Calculated properties

| Compound | Symmetry | System | Functional | Result |
|---|---|---|---|---|
| Ag2In2SSe3 | C2 | -2.25% uniaxial strain along [100] | LDA | ΔE vs. the undeformed cell 1.435 meV per atom; σ_uniaxial (tensile > 0) -0.761 GPa |
| ordered Sn0.2Si0.3Ge0.5 | I-4m2 | -2.4% uniaxial strain along [110] | GFN1-xTB (tight binding) | ΔE vs. the undeformed cell 2.865 meV per atom; σ_uniaxial (tensile > 0) -1.493 GPa |
| In7P4As3 | Cm | +1.2% biaxial strain in the (001) plane | GFN1-xTB (tight binding) | ΔE vs. the undeformed cell 2.343 meV per atom; average in-plane stress (tensile positive) 1.154 GPa |
| PbSbAsO6 | P312 | +2% biaxial strain in the (0001) plane | PET-MAD-S 1.6 (machine-learned potential) | ΔE vs. the undeformed cell 10.23 meV per atom; average in-plane stress (tensile positive) 5.854 GPa |
| LiF (lithium fluoride) | - | -0.5% uniaxial strain along [001] | PBEsol+D3 | ΔE vs. the undeformed cell 0.109 meV per atom; σ_uniaxial (tensile > 0) -0.862 GPa |
| ordered Sn0.25Si0.25Ge0.5 | P-4m2 | +1% biaxial strain in the (001) plane | PBE | ΔE vs. the undeformed cell 1.616 meV per atom; average in-plane stress (tensile positive) 1.037 GPa |
| cubic perovskite caesium lead fluoride | - | -1% biaxial strain in the (001) plane | PBE | ΔE vs. the undeformed cell 1.800 meV per atom; average in-plane stress (tensile positive) -0.943 GPa |
| ordered Hf0.75Ti0.25O2 | P2/m | -0.5% biaxial strain in the (100) plane | MACE-MPA-0 (machine-learned potential) | ΔE vs. the undeformed cell 0.566 meV per atom; average in-plane stress (tensile positive) -1.484 GPa |